Simulation summary

reaction Ru(acac)2(CO)2* → Ru(acac)2(CO)* + CO* on Ru(0001) precovered with 7.5 H per nm², 1.59 nm² cell, acac: acetylacetonate by harmonic transition-state theory on rev-vdW-DF2 (remark: this method missed its lab check on clean surfaces' barriers; may be too fast, as any rise to the separated fragments isn't counted) → base-10 logarithm of the forward reaction rate constant in s⁻¹ at 200 °C 10.9, base-10 logarithm of the forward reaction rate constant in s⁻¹ at 300 °C 11.3, base-10 logarithm of the forward reaction rate constant in s⁻¹ at 400 °C 11.6
HBr adsorbed on the Mo(110)(2×1)-O surface with O in threefold hollows at 1/2 ML, coverage 0.89 per nm², reacted: split into Br (on Mo) and H (on Mo), 1 Br-H bond opened by rev-vdW-DF2 (remark: not checked against measurements) → reactive adsorption energy from the gas (negative if exothermic) -2.05 eV
Si(nPr)Cl3 adsorbed on amorphous SiO2 with 4.1 Si-CH3 per nm², coverage 0.69 per nm², intact by r2SCAN+rVV10 (remark: one small patch, and a learned potential made the glass) → minimum non-bonding separation of adsorbate H from surface O 2.36 Å
SiHCl3 adsorbed on hydroxylated wurtzite ZnO(10-10), with 3.0 terminal OH, 3.0 bridging OH and 3.0 H2O per nm², coverage 0.75 per nm², intact by rev-vdW-DF2//r2SCAN+rVV10 (remark: not checked against measurements; at best metastable, as a reacted form is lower in r2SCAN+rVV10; a bond of the surface opens) → energy of adsorption, negative when adsorption is favorable -0.68 eV